Calculated properties

With r2SCAN+SOC, we obtain for a neutral Bi interstitial in Pd3Bi2S2 (I213) (28-atom cell) a density of states within about 0.4 eV of the Fermi energy of 0.371 states/eV per atom. Calculations on a neutral missing manganese atom (site 1 of 3) in V2Mn3CoSi2 (vanadium manganese cobalt silicide) (R3m) (32-atom supercell) with DFT-HSE06 (remark: doubtful: a missing or small moment may come from starting with too little spin, or none) yield a density of states within about 0.4 eV of the Fermi energy of 0.340 states/eV per atom. With GAM, we obtain for Pd2B (palladium boride) (Pnnm) a density of states within about 0.4 eV of the Fermi energy of 0.263 states/eV per atom. With DFT-PBEsol, we obtain for arsenic at the oxygen position in infinite-layer CuSrO2 (P4/mmm) (substitution level 1/16) a density of states within about 0.4 eV of the Fermi energy of 0.196 states/eV per atom. With DFT-HSE06, we obtain for Co6HfZr2Si6 (I4/mmm) a density of states within about 0.4 eV of the Fermi energy of 0.293 states/eV per atom. Calculations on TiNb3S8 (P-3m1) with optPBE-vdW yield a density of states within about 0.4 eV of the Fermi energy of 0.533 states/eV per atom and a mixing energy relative to TiS2 and NbS2 in the P-3m1 structure of 0.188 meV atom⁻¹. With DFT-PBEsol, we obtain for Hf2Ge (hafnium germanide) (I4/mcm) a density of states within about 0.4 eV of the Fermi energy of 0.476 states/eV per atom. Calculations on bismuth at the magnesium position in Mg2Sc3MnS8 (magnesium scandium manganese sulfide) (R-3m) (substitution level 1/4) with DFT-HSE06 yield a density of states within about 0.4 eV of the Fermi energy of 0.109 states/eV per atom, a spin polarisation of the electronic states near the Fermi level of 94.65 %, a net spin magnetization integrated over the cell of 9 Bohr magnetons and a max. atomic spin moment ms of 4.503 Bohr magnetons. Calculations on intermetallic YRh2Zn3 (P6/mmm) with GAM yield a density of states within about 0.4 eV of the Fermi energy of 0.686 states/eV per atom. With GAM, we obtain for Zn substituting for Mn in MgMnAu2 (P4/mmm) (1 in 8) a density of states within about 0.4 eV of the Fermi energy of 0.375 states/eV per atom, a spin polarisation of the electronic states near the Fermi level of -27.56 %, a net spin magnetization integrated over the cell of 30.46 Bohr magnetons and a max. atomic spin moment ms of 4.095 Bohr magnetons. With r2SCAN+SOC, we obtain for lanthanum at the yttrium position (next to 2 Au and 4 Se) in Y5AuSe4 (yttrium gold selenide) (I4/m) (substitution level 1/20) a density of states within about 0.4 eV of the Fermi energy of 0.442 states/eV per atom. Calculations on palladium at the nickel position (next to 8 Cu and 2 Ni) in intermetallic YNi3Cu9 (P-1) (substitution level 1/6) with DFT-HSE06 yield a density of states within about 0.4 eV of the Fermi energy of 0.320 states/eV per atom.